Simulation summary

Compound, Space group, Case, Method, Calculated energy band gap [eV], expt.
Cl6Cs2NaRh, Fm-3m, -, PBEsol0, 3.83, -
C3Ta4Ti2, P3m1, -, HSE12s+SOC, 0.00, -
ScAl2N3, P3m1, at 16 GPa, LDA, 2.85, -
Al4InSb5, I-4, constrained to the GaAl4Sb5 lattice, GW (G0W0@PBEsol), 1.53, -
AlGaNP, Cc, -, GW (G0W0@HSE06), 2.69, -
CuNbO3, C2/m, -, DD-r²SCANH, 2.49, band gap = 2.0 eV (monoclinic)
MgS2Zn, P-4m2, -, DSH, 4.51, -
cubic F6MnZr, -, -, TPSS, 2.84, -
ullmannite-type IrSbSe, -, -, evGW0@r²SCAN, 1.46, -
orthorhombic BaSi2, -, "(010) biaxial strain, ε_∥ = +1.6%, ε_⊥ = 0", GW (G0W0@r²SCAN), 1.52, unstrained BaSi2 (Pnma): band gap = 1.3 eV
Al4CuIr2Ni, C222, -, TPSS, 0.00, -
cinnabar-type HgSe, -, -, WC, 0.59, HgSe (F-43m): band gap = 0.0 eV (zero-gap material)